| Crystal | Case | Theory | Remark | net atomic charge on Ne (Bader) [e] | Largest atomic displacement u_max (glass atoms only) [angstrom] | Glass deformation energy E_def [eV] |
|---|---|---|---|---|---|---|
| Si2N2O in non-crystalline form | one Ne atom, transition state, bottleneck of one cell, ring atoms: 5 Si, 4 N and 1 O, center to nearest atom of unperturbed glass: 1.85 Å, shortest contact: 2.19 Å for Ne–O | r2SCAN+rVV10 | a learned potential made the glass | -0.07 | 0.37 | 0.67 |